O-form phosphoric anhydride / r2SCAN / net magnetic moment μ: 0.00 μ_B/atom
wadeite-type potassium tetrasilicate / r2SCAN / high-frequency dielectric constant ε∞ (r2SCAN): 2.61